Compound  Space group  Method  Remark  Mixing energy relative to C and Ge in the Fd-3m structure [meV/atom]
GeC₇  P-43m  DFT-PBEsol  doubtful: it includes the strain energy of another functional's geometry  717.7